Computed values

crystal; case; functional; remark; E_act (adsorbed reactants → TS) [eV]; transition-state energy minus the sum of the isolated reactant energies [eV]; transition-state energy relative to the adsorbed products [eV]
α-cristobalite SiO2(101) surface with 4.9 NH2 groups per nm²; etch step (*O)3Si(NH2) + H2O(g) → (*O)3Si(OH) + NH3(g) (H2O replacing NH2), 1.63 nm² slab model; rev-vdW-DF2//r²SCAN+rVV10; "r2SCAN+rVV10 missed its lab check on barriers; the surface is metastable, as it has a lower form"; 1.32; 0.81; 1.36